Calculated properties

[SevenNet-0 (machine-learned potential)] Ni4Al intermetallic (No. 12), Al-site Sn (Sn_Al), on 1 of 6 sublattice sites: substitution energy = 1.1 eV
[r²SCAN] MnFeCo2Ni4 intermetallic (No. 123), Co-site Al (Al_Co) (next to 4 Mn and 8 Ni), on 1 of 8 sublattice sites: substitution energy = -1.3 eV